Computed values

## SrMgAg2Ga2 (P-3m1)
PBEsol results
atomic volume: 21 Å³/atom

## Cu2HfY (P4/mmm)
SevenNet-0 (machine-learned potential) results
remark: without LO-TO splitting
ω_max(Γ): 147 1/cm

## Ni4InSb (C2/m), on the lattice of Ni4AgSb
AM05 results
density of states N(E) averaged over approximately EF ± 0.2 eV: 0.658 states/eV per atom

## Al2Se2Te (I41md)
DD-r2SCANH results
theoretical Eg: 3.8 eV

## ZrC (zirconium carbide) (P6/mmm)
PBEsol results
(ρλ)_c: 13.67 10⁻¹⁶ Ω m²

## Ba2CaO9SrTa2 (P-3m1)
MACE-MPA-0+D3(BJ) (machine-learned potential) results
G_VRH: 70.74 GPa
E_VRH: 179.2 GPa
elastic constant C11: 224.2 GPa
elastic constant C12: 88.97 GPa
elastic constant C13: 81.97 GPa
elastic constant C33: 201.1 GPa

## Al2As4Ca3 (C2/c), -1.2% (010) biaxial strain
r2SCAN results
remark: without LO-TO splitting
ω_max(Γ): 374 1/cm

## W2CrFe (Fm-3m)
PBEsol results
magnetization M: 0.4 Bohr magnetons per atom